Calculated properties

When tetragonal Sc3CoPt2 (P4/mmm) is calculated with DFT (r2SCAN), the compression modulus is 132 GPa. We ran MACE-MPA-0 (machine-learned potential) on tetragonal Ag2GeSn (P4/mmm) and found that its compression modulus is 61 GPa. When cubic ZrMn4Cu (F-43m) is calculated with SevenNet-l3i5 (machine-learned potential), the compression modulus is 200 GPa. When ScAlN2 (Pmmm) is calculated with DFT (PBEsol), the compression modulus is 232 GPa. We ran EAM (force field) on tetragonal Ta5Pd2 (I4/mmm) and found that its compression modulus is 178 GPa. When monoclinic Ni4Au (C2/m) is calculated with DFT (PBEsol) (remark: doubtful: it relaxed to a cell whose proportions differ from the given one's by over 8%), the compression modulus is 206 GPa. We ran DFT (PBEsol) on rhombohedral Mg3BeS2Se2 (R3m) and found that its compression modulus is 57 GPa. When monoclinic GaAl3N4 (Pm) is calculated with PET-OMAD-S (machine-learned potential), the compression modulus is 192 GPa. We ran PET-MAD-S 1.6+D3(BJ) (machine-learned potential) on tetragonal Mg2AgInTe4 (I-42m) and found that its compression modulus is 39 GPa. When monoclinic HgIn2Te2Se2 (P2) is calculated with HSE12, the compression modulus is 31 GPa. When RhCuAl6 (Fm-3m) is calculated with DFT (PBEsol), the compression modulus is 122 GPa. When hexagonal W2Ru3Al3 (P-6m2) is calculated with DFT (PBEsol), the compression modulus is 232 GPa. We ran PET-MAD-S 1.6 (machine-learned potential) on HfMoN2 (Pnnm) and found that its compression modulus is 301 GPa. We ran DFT (PBEsol) on tetragonal Sr3MgIn2 (P4/mmm) and found that its compression modulus is 27 GPa. When tetragonal TaIrAuNi (I-4m2) is calculated with MACE-MPA-0 (machine-learned potential), the compression modulus is 241 GPa. When Ti4Ag3Hg (I4/mmm) is calculated with DFT (PBEsol), the compression modulus is 128 GPa. When trigonal Mg3HgO4 (P3m1) is calculated with SevenNet-l3i5+D3(BJ) (machine-learned potential), the compression modulus is 105 GPa. We ran PET-OMAD-S (machine-learned potential) on tetragonal YGaN2 (P-4m2) and found that its compression modulus is 136 GPa. We ran PET-OMAD-S (machine-learned potential) on monoclinic InAl2Ga2PAs4 (Cm) and found that its compression modulus is 65 GPa. We ran PET-MAD-S 1.6 (machine-learned potential) on triclinic Cd6Se2TeS3 (P1) and found that its compression modulus is 51 GPa. When orthorhombic YTeBr (Pmmn) is calculated with rVV10, the compression modulus is 25 GPa. When trigonal InAl2P2Sb (P3m1) is calculated with DFT (PBEsol), the compression modulus is 62 GPa. We ran PET-OMAD-S (machine-learned potential) on VMo (P4/mmm) (3 + 3 superlattice) and found that its compression modulus is 213 GPa. When monoclinic Ca2HfNbN4 (P2/m) is calculated with DFT (PBEsol), the compression modulus is 193 GPa.